Simulation summary

Ba2CaSbBr2Cl (P4/mmm) was studied in PET-OMAD-S (machine-learned potential), where its formation energy equals -1.82 eV/atom.
Within HSE06, Sr2Ni2In3Sn3 (C2) is found to have a formation energy of -0.42 eV/atom.